First-principles data

Crystal, System, Functional, Remark, "ΔE_seg for the most stable segregation site, bulk Mo substitutional reference (negative = attractive) [eV]"
Ge segregated at the Σ9 (221)[1-10] symmetric tilt grain boundary in bcc Mo, area per solute atom of 0.89 nm², RPBE, the same calculation in r2SCAN missed its lab check, -1.10